First-principles data

Task: estimate the r²SCAN result for a slab model of the (001) surface of LuSn₂ intermetallic (about 8 Å thick).
Answer: workfunction 4.0 eV

Task: estimate the rev-vdW-DF2 result for a sheet of WVS4 (space group Cm) (2 layers).
Answer: cleavage energy 0.4 J m⁻²

Q: What does PBEsol+DMFT give for Ru substituting for Ga in chalcopyrite AgGaS2 (space group I-42d) (1 in 10)?
A: The maximum dynamically screened moment of a d shell in the paramagnetic state is 0.794 μ_B and the max. d-shell μ_inst is 1.532 μ_B.

Task: estimate the GGA-PBEsol result for a (100)-oriented surface of lanthanum bismuth antimonide LaBi₂Sb₂ (space group Cmcm) (9.0 Å film).
Answer: E_surf 0.6 J m⁻²

Q: What does GGA-PBEsol give for a slab model of the (110) surface of francium thallium chloride FrTlCl₃ (about 8 Å thick)?
A: The a is 7.826 Å, the cell parameter along the b axis is 11.07 Å, the avg. NN distance rNN is 2.803 Å and the thickness between the outermost atoms is 6.741 Å.

Q: What does PET-MAD-S 1.6 (machine-learned potential) give for Zr₂Pt₂AlBi intermetallic (space group I-42d)?
A: The average volume per atom is 21 Å³/atom.

Q: What does HSE give for a (100)-oriented surface of Nb₃Al₂ intermetallic (space group P4/mbm) (7.0 Å film)?
A: The electronic density of states near the Fermi level (within about 0.2 eV) is 0.634 states/eV per atom.

Q: What does HSE give for a (110)-oriented surface of Ir₂AuZn₃ intermetallic (space group P4/mmm) (6.5 Å film)?
A: The workfunction is 4.9 eV.

Task: estimate the r²SCAN result for the lutetium silver telluride LuAgTe₂ (space group P-42₁m).
Answer: ΔEf -1.0 eV atom⁻¹

Q: What does MACE-MPA-0 (machine-learned potential) give for a Ni atom occupying a Pt lattice site (Ni_Pt) in RuPtAl₂ intermetallic (space group P4/mmm) (1 in 8)?
A: The substitution energy E_sub is 0.8 eV.

Q: What does HSE give for a Ti atom occupying a Nb lattice site (Ti_Nb) in magnesium niobium oxide Mg₃Nb₆O₁₁ (space group P-3m1) (1 in 12) (remark: doubtful)?
A: The net μ_spin per cell is 0.500 μ_B and the largest on-site spin moment is 0.167 μ_B.

Q: What does r²SCAN give for the (100) surface of Mg2HgZnSe4 (space group I-42m) (5.9 Å film)?
A: The electron affinity χ is 4.9 eV.

Q: What does SOGGA give for infinite-layer CuCaO₂?
A: The electronic density of states near the Fermi level (within about 0.4 eV) is 0.184 states/eV per atom.

Q: What does GGA-PBEsol give for Mn₂IrPtSn₂ intermetallic (space group P-4m2) (remark: doubtful)?
A: The MnPtSn–MnIrSn mixing energy (F-43m endmembers as reference) is 0.735 meV atom⁻¹.

Task: estimate the vdW-DF result for a P atom occupying a Se lattice site (P_Se) in CuTeSe (space group P2₁3) (12.5% P).
Answer: electronic density of states near the Fermi level (within about 0.4 eV) 0.672 states/eV per atom

Task: estimate the DFT-LDA result for the scandium zirconium nitride ScZr₄N₅ (space group I4/m).
Answer: electronic density of states near the Fermi level (within about 0.2 eV) 0.281 states/eV per atom

Q: What does GGA-PBEsol give for Hf₂Ge₃SiN₈ (space group Cm)?
A: The computed largest Eg near the Fermi energy is 1.192 eV and the computed energy gap between occupied and unoccupied states is 1.192 eV.

Task: estimate the HSE result for a Se atom occupying a Te lattice site (Se_Te) (site 5 of 5) in magnesium cadmium telluride MgCd₄Te₅ (space group R3m) (1 in 20).
Answer: computed largest Eg near the Fermi energy 1.643 eV and computed energy gap between occupied and unoccupied states 1.643 eV

Task: estimate the r²SCAN result for a (110)-oriented surface of actinium copper oxide Ac₂Cu₂O₅ (space group C2/m) (7.8 Å film).
Answer: avg. NN distance rNN 1.969 Å, distance between the top and bottom atomic planes of the slab 6.958 Å and minimum interatomic distance 1.806 Å

Task: estimate the r²SCAN result for neutral Cu at an interstitial site (Cuᵢ) in Ag₂NaSbBr₆ (space group R3) (30-atom cell).
Answer: net μ_spin per cell 1 μ_B and largest on-site spin moment 0.426 μ_B

Task: estimate the HSE12 result for a (001)-oriented surface of thallium zinc chloride TlZnCl₃ (space group C2/m) (19.4 Å film) (remark: doubtful: the cell may not be fully relaxed).
Answer: computed lowest direct band-gap energy E_dir 5.596 eV

Q: What does rVV10 give for a two-dimensional crystal of indium gallium selenide InGaSe₃ (space group Cmc2₁) (1 layer)?
A: The ΔEf is -0.5 eV atom⁻¹.

Q: What does r²SCAN give for an I atom occupying a Cl lattice site (I_Cl) (next to 1 Cu) in cesium palladium copper chloride Cs₂PdCuCl₆ (space group I4/mmm) (1 in 24)?
A: The electronic density of states near the Fermi level (within about 0.4 eV) is 0.269 states/eV per atom.

Task: estimate the HSE result for neutral antisite Zn on the Cu sublattice (Zn_Cu) in strontium copper zinc antimonide Sr₂CuZn₂Sb₃ (space group P6₃/mmc) (48-atom cell) (remark: doubtful).
Answer: net μ_spin per cell 0.000 μ_B and largest on-site spin moment 0.000 μ_B

Q: What does HSE give for In₄Na₄AsP₃ (space group P1)?
A: The polycrystalline shear modulus in the Voigt-Reuss-Hill approximation is 16.52 GPa, the Hill-averaged Young's modulus is 42.67 GPa, the NaInP–NaInAs mixing energy (C2/m endmembers as reference) is 1.219 meV atom⁻¹, the polycrystalline Poisson's ratio ν (Hill average) is 0.291, the longitudinal acoustic velocity (polycrystalline average) is 3.807 km/s and the S-wave velocity of the polycrystalline material is 2.066 km/s.

Task: estimate the optB88-vdW result for a (11-20)-oriented surface of Pt₂NiCu₅ intermetallic (space group R3m) (6.6 Å film) (remark: doubtful: it includes the strain energy of another functional's geometry).
Answer: E_surf 2.1 J m⁻²

Q: What does HSE give for a (101)-oriented surface of zirconium aluminum arsenide Zr₄AlAs (space group P4/mcc) (4.2 Å film)?
A: The workfunction is 3.7 eV.

Task: estimate the GGA-PBEsol result for Sc₆NiGa₅ intermetallic (space group Cmmm) (remark: without LO-TO splitting).
Answer: top zone-centre optical mode 277 cm-1

Task: estimate the r²SCAN result for neutral antisite In on the Fe sublattice (In_Fe) in iron indium oxide FeIn₂O₄ (space group I4₁/amd) (28-atom cell).
Answer: near-EF spin polarization -69.92 %, net μ_spin per cell 11.95 μ_B and largest on-site spin moment 3.460 μ_B

Task: estimate the r²SCAN result for a Hf atom occupying a Co lattice site (Hf_Co) in CsCl-type GaCo (1 in 16) (remark: doubtful: it includes the strain energy of another functional's geometry).
Answer: substitution energy E_sub 0.2 eV

Task: estimate the GGA-PBEsol result for a neutral vanadium vacancy (Vac_V) (site 4 of 5) in V₁₁Mo intermetallic (space group Immm) (24-atom cell, Mo-rich).
Answer: E_f 3.0 eV

Task: estimate the rVV10 result for a neutral Sb vacancy (V_Sb) (site 4 of 4) in Sb₄Te₂Se (space group C2/m) (42-atom cell).
Answer: computed energy gap between occupied and unoccupied states 0.000 eV